Calculated properties

| Crystal | Symmetry | System | Theory | Remark | Result |
|---|---|---|---|---|---|
| SiO2 (amorphous, F coverage 4.1 nm⁻²) | - | etch step (*O)2SiF2 + FNO(g) → (*O)SiF3 + *ONO (FNO breaking the Si-O back bond; once the site has reacted with 1 HF), at the Si atom initially bonded to two F (1.56, 1.57 Å) and two O (1.60, 1.60 Å), 1.60 Å bond cleaved, 1.45 nm² surface cell | HSE06-D3(BJ)//r2SCAN+rVV10 with a ωB97M-V cluster correction | r2SCAN+rVV10 missed its lab check on barriers; a lower path may exist; one patch of a glass that a learned potential made; one site of one small amorphous model; the surface is metastable, as it has a lower form | E(TS) − E(adsorbed reactants) 0.37 eV; TS energy relative to isolated reactants 0.08 eV; backward activation energy Ea,b 0.19 eV; overall activation barrier ΔE‡ (largest uphill difference between any state and a subsequent one) 0.37 eV |
| diamond-cubic Ge | Fd-3m | vacancy of Ge next to interstitial F, at the measured lattice, charge +1, Cs symmetry, local vibrational mode: the only one, mainly a stretch of Ge-F | r2SCAN | a nearby empty level may soften the modes too much; the cell may be too small; may depend on the cell's size and k-points | harmonic wavenumber 488 cm^-1 |
| niobium(IV) carbide (NbC) | #225 | Sn diffusion by exchange with a vacancy, replacing niobium, with a niobium-site vacancy as its partner | RPBE on r2SCAN geometries | not checked against measurements; the ideal crystal is unstable in this method | binding energy of the solute–vacancy pair (positive values mean binding) 0.02 eV |
| otherwise bare Si0.5Ge0.5(001)-2×1 surface, biaxially strained by −2.0% to match the in-plane lattice of Si | - | reaction GaCH3* → Ga* + CH3* (decomposition of an adsorbed fragment; the group's CH3 moves to a surface Ge atom that is bonded to its site) bridging neighbouring atoms of two dimers in one row (Si and Si), periodic surface cell, 2.36 nm² | HSE06-D3(BJ)//r2SCAN+rVV10 | not checked against measurements; one random arrangement of the alloy; the reference surface relaxed to a lower form | reaction energy (negative = exothermic) -0.51 eV |
| monoclinic hafnium dioxide | #14 | Zr_Hf–La_Hf, charge +1, spin 1, about C1 symmetry, nucleus: Zr with 7 O at 2.05 to 2.20 Å, part of the defect, 2.05 Å from the atom with the most spin | PBEsol on HSE06 geometries | the isotropic part lacks core polarization | ⁹¹Zr anisotropic hyperfine coupling constant b (A∥ = a + 2b) -0.18 MHz |
| SiH3CH3* → CH3* + SiH3* on Si-terminated Mo3Si(110) with 3.7 N(CH3)2 nm⁻² preadsorbed | - | cell cross-section 1.35 nm^2 | harmonic transition-state theory on RPBE//rev-vdW-DF2 | the layer rearranges into a higher form than its reference, and a lower one may exist; the search may have missed a lower arrangement of the layer | log10 of the forward rate constant in s⁻¹ at 200 °C -6.1; log10 of the forward rate constant in s⁻¹ at 300 °C -2.8; log10 of the forward rate constant in s⁻¹ at 400 °C -0.5; log10 of the site-normalized backward rate constant in s⁻¹ at unit coverages, 300 °C 9.6; log10 of the unblocked reaction probability per gas-surface encounter at 300 °C (no blocking by the layer) -17.2 |
| HBr-mediated Al–P bond scission in the AlP model cluster Al(OH)2(H2O)-PH2 in water | - | reactants plus 3 explicit H2O, preformed etchant complex conc. 1 M, incoming group attaches to the metal first | LC-ωPBE-D3(BJ)/SMD//B3LYP-D4 | this method missed its lab check; includes the metal's uptake of water; the metal may hold too few waters | ΔG(separated reactants → reactant complex) at 25 °C -20.1 kJ/mol; free energy ΔG at 25 °C of the first activated complex, for transfer of H, taking the separated reactants as zero 10.4 kJ/mol; first-intermediate Gibbs energy relative to separated reactants, bond unbroken and no new group apart from water on the metal at 25 °C -79.9 kJ/mol; Gibbs free energy of TS2 (Al–Br bond formation) relative to the separated reactants at 25 °C -42.7 kJ/mol; free energy of intermediate 2, with the bond unbroken and a new non-aqua ligand on the metal centre, relative to the isolated reactants at 25 °C -62.5 kJ/mol; Gibbs energy ΔG of the post-reactive complex relative to the reactants at infinite separation (25 °C) -86.0 kJ/mol |
| wurtzite gallium(III) nitride | - | Be_i–In_Ga, charge +2, atom: Be with 3 N at 1.63 to 1.67 Å and 5 Ga at 2.24 to 2.57 Å, part of the defect | HSE06 ΔSCF on r2SCAN geometries | such values missed their lab check, which had only other elements | Be 1s binding energy minus that of beryllium substituting for gallium in charge state -1 2.66 eV |
| ZrN | Fm-3m | dissolved Sb, rich limits set by the pure elements or spontaneous vacancies, ignoring other compounds | PBEsol on r2SCAN geometries | not checked against measurements | activation energy for interstitial diffusion at equilibrium under Zr-rich conditions, referenced to the most stable site 9.13 eV; activation energy for interstitial diffusion at equilibrium under N-rich conditions, referenced to the most stable site 11.71 eV |
| P-4m2 InAlP2 with 3.4×10²⁰ C atoms/cm³ occupying 3.12% of the In positions | - | ordered alloy, neutral dopant supercell, cell not relaxed after doping (undoped r2SCAN lattice), m site, no spin-orbit | TASK on r2SCAN geometries | not checked against measurements; another form is close in energy, and other methods may prefer it | doping-induced energy shift of the lowest VBM sublevel, minority spin -0.121 eV; minority-spin spectral weight of the lowest VBM sublevel 20 %; ΔE on doping, 2nd-lowest split VBM level (minority spin) 0.003 eV; host VBM character of the second-lowest VBM-derived minority-spin level 47 %; shift on doping of the third-lowest level into which the valence band edge splits, minority spin 0.140 eV; share of the valence band edge spectral weight carried by its third-lowest sublevel, minority spin 26 % |
| disilicon dinitride oxide (Si2N2O) | #36 | Sb_Si, total spin moment of 1 μB in the -2 charge state and 0 μB in the -3 charge state, with a metastable structure in the -3 charge state | HSE06 | one charge is never the lowest (negative U); the same atoms are lower as another defect; such values missed their lab check | FWHM at 0 K of the luminescence from hole capture by a centre of charge -3 0.57 eV |
| α-aluminium oxide | #167 | Fe_i, M_tot = 1 μ_B at q = +3, M_tot = 0 μ_B at q = +2 | r2SCAN | the spin is unsure; a lower electronic state was found; such barriers missed their lab check, and real ones can be far lower | classical hole trapping barrier from configuration-coordinate potential energy curves, defect charge +2 before capture 0.02 eV; nonradiative hole capture barrier in the Marcus approximation, charge state +2 before capture 0.02 eV |